Simulation summary

- V_O near the interfaces of SiO2 on the two polar faces of 4H-SiC, 3.1 Å into the amorphous SiO2 from interface 1, the Si face, (0001), of 4H-SiC against SiO2, total charge 0, reaction: Si-Si + HF → Si-F + H-Si: HISS (remark: one path at one site in one model; not checked against measurements) IS energy referenced to the separated reactants, neutral site and gas-phase HF 0.41 eV, energy of the transition state with respect to the neutral site plus free HF 1.14 eV, EFS − E(site⁰) − E(HF, gas) -1.50 eV
- regular indium–oxygen bond near the interface of Al2O3 on cation-terminated In0.5Ga0.5As(001), 0.5 Å into the amorphous Al2O3 from interface 1, the upper cation-terminated (001) face of In0.5Ga0.5As against Al2O3, total charge 0, reaction: among the atoms of In-O + HF, a step that breaks In-O and F-H and forms O-H: HSE06 (remark: one path at one site in one model; not checked against measurements) IS energy referenced to the separated reactants, neutral site and gas-phase HF 0.73 eV, EFS − E(site⁰) − E(HF, gas) -0.38 eV
- near-interfacial V_O in Si0.75Ge0.25(001)/SiO2/HfO2 (Si0.75Ge0.25 pseudomorphic to Si), 2.6 Å into the amorphous SiO2 from interface 1, the upper (001) face of Si0.75Ge0.25 against SiO2, total charge 0, reaction: among the atoms of Si-Si + HF, a step that breaks F-H and forms Hf-O, O-Hf, Si-H and Si-F: r2SCAN+rVV10 (remark: one path at one site in one model; the reactants have a lower arrangement; not checked against measurements) IS energy referenced to the separated reactants, neutral site and gas-phase HF 0.04 eV
- normal Al-O bond in the near-interface region of Al2SiO5 on GaN(0001), 1.4 Å into the amorphous Al2SiO5 from interface 1, the Ga face, (0001), of GaN against Al2SiO5, total charge 0, reaction: among the atoms of Al-O + HF, a step that breaks O-H, O-Al, O-Al, Al-F, Al-O and Al-F and forms O-H, Al-O, Al-F and Al-O: HISS (remark: one path at one site in one model; an end point may not be fully relaxed; not checked against measurements) IS energy referenced to the separated reactants, neutral site and gas-phase HF 0.30 eV